Computed values

Crystal; Case; Theory; Remark; Result
β-Si3N4(0001) with 6.0 NH2 and 6.0 NH per nm²; "band of the symmetric N-H stretch of weakly hydrogen-bonded NH2 bonded to Si (the higher in wavenumber of 2 such; 3 modes per cell) at the reacting site after the step N-H* + MoCl5 → N-MoCl4* + HCl, 1.5 nm² cell"; r2SCAN+rVV10; "such values missed their lab check in r2SCAN+rVV10; the product may have lower forms"; "intensity-weighted band centre (harmonic) 3513 1/cm; vibrational wavenumber in the harmonic approximation with hydrogen exchanged for deuterium 2542 1/cm"
amorphous SiO2 with a surface OH density of 4.1 nm⁻²; band of the antisymmetric C-H stretch of CH3 bonded to O (4 modes per cell) at the reacting site after the step O-H* + SiPh(OMe)3 → O-SiPh(OMe)2* + MeOH, computational cell 1.5 nm² in area; r2SCAN+rVV10; "such values missed their lab check in r2SCAN+rVV10; one small patch, and a learned potential made the glass; the product may have lower forms"; "intensity-weighted band centre (harmonic) 3093 1/cm; anharmonic wavenumber estimated from a Morse potential 2962 1/cm; vibrational wavenumber in the harmonic approximation with hydrogen exchanged for deuterium 2295 1/cm"